Computed values

## Mg6Se3Te4Zn (R3m)
r2SCAN results
formation energy: -1.13 eV per atom

## Cr6N (P-31m)
PBEsol results
formation energy: -0.05 eV per atom

## WAu2 (Immm)
PET-OMat-S (machine-learned potential) results
formation energy: 0.48 eV per atom

## Mo2PtRh (Cmmm)
HSE06 results
formation energy: -0.27 eV per atom

## ordered CuS0.5Te0.5 (R3m)
mBEEF results
formation energy: -0.13 eV per atom

## HfSnTaTi (P4mm)
r2SCAN results
formation energy: -0.24 eV per atom

## Cu3Nb (I4/mmm)
HSE06 results
remark: doubtful: it includes the strain energy of another functional's geometry
formation energy: 0.15 eV per atom

## CsKNaP (P-3m1)
LDA results
remark: doubtful: it relaxed to a cell whose proportions differ from the given one's by over 8%
formation energy: -0.34 eV per atom